Calculated properties

According to r2SCAN meta-GGA, MgBeTe₂ in Pna2₁ has a formation enthalpy of -0.73 eV per atom.
At the r2SCAN meta-GGA level, Hf₁₁N₁₂ in Cmcm (spin-restricted) shows a formation enthalpy of -1.88 eV per atom.